Simulation summary

Compound; System; Functional; Remark; Result
AlCl3 adsorbed on fluorinated anatase TiO2(001), with 4.7 terminal F per nm²; 0.78 intact molecules per nm²; r2SCAN+rVV10; the real surface's reconstruction is left out; "E_def,surf 3.69 eV; distortion energy of the adsorbate, E_dist,ads 3.09 eV; interaction energy of the deformed adsorbate and surface -8.75 eV; dispersion component of the adsorption energy from the nonlocal correlation functional -0.52 eV; adsorption ΔZPE 0.04 eV; maximum harmonic frequency of the adsorbate 592 cm-1"
VCp2 adsorbed on bare Cu(111); 1.14 intact molecules per nm²; r2SCAN+rVV10; -; "E_def,surf 0.02 eV; distortion energy of the adsorbate, E_dist,ads 0.01 eV; interaction energy of the deformed adsorbate and surface -0.83 eV; dispersion component of the adsorption energy from the nonlocal correlation functional -0.53 eV"
SiH3(NEt2) adsorbed on bare Si(100), with buckled dimers (p(2×2)); coverage 0.85 per nm², intact; r2SCAN+rVV10; at best metastable, as a reacted form is lower in r2SCAN+rVV10; "E_def,surf 0.47 eV; distortion energy of the adsorbate, E_dist,ads 0.67 eV; interaction energy of the deformed adsorbate and surface -2.86 eV; dispersion component of the adsorption energy from the nonlocal correlation functional -0.48 eV"
Zr(NEtMe)4 adsorbed on β-Si3N4(0001) with 6.0 NH2 and 6.0 NH per nm²; 0.67 intact molecules per nm²; r2SCAN+rVV10; -; "E_def,surf 0.03 eV; distortion energy of the adsorbate, E_dist,ads 0.14 eV; interaction energy of the deformed adsorbate and surface -1.12 eV; dispersion component of the adsorption energy from the nonlocal correlation functional -0.70 eV"
atomic I adsorbed on α-cristobalite SiO2(101) with 4.9 single silanols per nm²; coverage of 0.61 nm⁻²; r2SCAN+rVV10; -; "E_def,surf 0.15 eV; interaction energy of the deformed adsorbate and surface -0.52 eV; dispersion component of the adsorption energy from the nonlocal correlation functional -0.11 eV; adsorption ΔZPE 0.01 eV"
SiH₄ adsorbed on hydroxylated α-Al₂O₃(0001) with 15.3 × 10¹⁴ bridging OH per cm²; 0.73 intact molecules per nm²; r2SCAN+rVV10; -; "E_def,surf 0.00 eV; distortion energy of the adsorbate, E_dist,ads 0.01 eV; interaction energy of the deformed adsorbate and surface -0.31 eV; dispersion component of the adsorption energy from the nonlocal correlation functional -0.15 eV; adsorption ΔZPE 0.05 eV; maximum harmonic frequency of the adsorbate 2249 cm-1"
Si(nPr)(OMe)3 adsorbed on amorphous HfO2 with 6.7 OH per nm²; 0.42 intact molecules per nm²; r2SCAN+rVV10; one small patch, and a learned potential made the glass; "E_def,surf 0.29 eV; distortion energy of the adsorbate, E_dist,ads 0.23 eV; interaction energy of the deformed adsorbate and surface -2.05 eV; dispersion component of the adsorption energy from the nonlocal correlation functional -0.79 eV"
RuCpEt(CO)2 adsorbed on hydroxylated monoclinic ZrO2(-111), with 4.5 bridging OH per nm²; 0.75 intact molecules per nm²; r2SCAN+rVV10; -; "E_def,surf 0.11 eV; distortion energy of the adsorbate, E_dist,ads 0.04 eV; interaction energy of the deformed adsorbate and surface -1.15 eV; dispersion component of the adsorption energy from the nonlocal correlation functional -0.58 eV"
MoO₂Cl₂ adsorbed on TiN(111) with a full monolayer of O at the next N lattice sites and 1/3 ML H bonded to the O; 1.08 intact molecules per nm²; r2SCAN+rVV10; an idealized termination; "E_def,surf 0.41 eV; distortion energy of the adsorbate, E_dist,ads 0.66 eV; interaction energy of the deformed adsorbate and surface -2.30 eV; dispersion component of the adsorption energy from the nonlocal correlation functional -0.38 eV; adsorption ΔZPE 0.01 eV; maximum harmonic frequency of the adsorbate 910 cm-1"
Ta(NMe2)5 adsorbed on Ru(0001), with a full layer of H in fcc hollows; 0.99 intact molecules per nm²; r2SCAN+rVV10; at best metastable, as a reacted form is lower in r2SCAN+rVV10; "E_def,surf 0.01 eV; distortion energy of the adsorbate, E_dist,ads 0.02 eV; interaction energy of the deformed adsorbate and surface -1.00 eV; dispersion component of the adsorption energy from the nonlocal correlation functional -0.86 eV"
CF₃COOH on W(110) bearing a (2×1) half layer of O at threefold sites; 0.88 intact molecules per nm²; r2SCAN+rVV10; -; "E_def,surf 0.44 eV; distortion energy of the adsorbate, E_dist,ads 3.58 eV; interaction energy of the deformed adsorbate and surface -5.54 eV; dispersion component of the adsorption energy from the nonlocal correlation functional -0.53 eV"
WF₆ adsorbate on the (110) face of fluorinated rutile SnO₂, 4.7 terminal F/nm² and 4.7 bridging F/nm²; 0.78 intact molecules per nm²; r2SCAN+rVV10; -; "E_def,surf 0.01 eV; distortion energy of the adsorbate, E_dist,ads 0.01 eV; interaction energy of the deformed adsorbate and surface -0.42 eV; dispersion component of the adsorption energy from the nonlocal correlation functional -0.26 eV"
AlCl₃ adsorbate on Ge(110) with a complete Ge–H termination layer; 0.74 intact molecules per nm²; r2SCAN+rVV10; -; "E_def,surf 0.10 eV; distortion energy of the adsorbate, E_dist,ads 0.26 eV; interaction energy of the deformed adsorbate and surface -1.12 eV; dispersion component of the adsorption energy from the nonlocal correlation functional -0.27 eV; adsorption ΔZPE 0.02 eV; maximum harmonic frequency of the adsorbate 571 cm-1"
RuCp2 adsorbed on amorphous InGaZnO4 with 6.9 OH per nm²; coverage 0.86 per nm², intact; r2SCAN+rVV10; "one small patch, and a learned potential made the glass; the surface is metastable, as it has a lower form"; "E_def,surf 0.12 eV; distortion energy of the adsorbate, E_dist,ads 0.03 eV; interaction energy of the deformed adsorbate and surface -1.13 eV; dispersion component of the adsorption energy from the nonlocal correlation functional -0.51 eV"